Crystal & Space group & Case & Functional & Remark & Result \\
\hline
SnCuO2 & - & Ga substituting for Cu in a sheet, 25% Ga & DFT (PBEsol) & doubtful: the average over energy may be far from the value at the Fermi level itself, and can even change the other way & density of states within about 0.4 eV of the Fermi level 0.170 states/eV per atom \\
Au3Ag2Cu7 & P-4m2 & Mn substituting for Cu (site 2 of 4), 14.3% Mn & rSCAN & - & density of states within about 0.4 eV of the Fermi level 0.301 states/eV per atom; spin polarisation near the Fermi level -18.02 %; net spin moment of the cell 4.463 μB; largest spin moment on one atom 4.062 μB \\
Al$_8$AuCo$_2$CuMn$_4$ & #69 & - & DFT (PBE) & - & density of states within about 0.4 eV of the Fermi level 0.521 states/eV per atom; spin polarisation near the Fermi level -24.03 %; largest spin moment on one atom 2.216 μB \\
Ca$_2$CdGe & #69 & Hf on the Ca site (14-fold site), 12.5% Hf doping & DFT (PBE) & - & density of states within about 0.4 eV of the Fermi level 0.461 states/eV per atom \\